O interstitial in amorphous In-Ga-O (In:Ga = 1:2) | r²SCAN (remark: a learned potential made the glass; not checked against measurements; it may sooner change its charge at most sites; a lower hop is often missed) | standard deviation over sites of the lowest single-hop barrier (charge 0, the O-O bond passes to another pair of O): 0.21 eV
an O vacancy holding one H in amorphous In-Ga-Zn oxide (In:Ga:Zn = 3:2:1) | HISS (remark: a learned potential made the glass; not checked against measurements; in r2SCAN it would probably ionise first at some sites) | standard deviation over sites of the lowest single-hop barrier, charge +1, from H on metal to a hydroxyl: 0.37 eV